At the r²SCAN molecular dynamics level, the recoil ejection of Ta from the surface of adsorbate-free Ta(100) (E_recoil = 9.841 eV, directed along the outward normal, on the topmost Ta (9 Ta–Ta bonds to the slab), A_cell = 0.87 nm², T = 0 K, single run) shows a restoring force on Ta at 16.53 fs of 3.57 eV/Å, a restoring force on Ta at 35.06 fs of 3.78 eV/Å, a restoring force on Ta at 52.64 fs of 3.43 eV/Å, a restoring force on Ta at 77.42 fs of 2.76 eV/Å, a restoring force on Ta at 107.81 fs of 1.94 eV/Å and a restoring force on Ta at 143.53 fs of 1.30 eV/Å.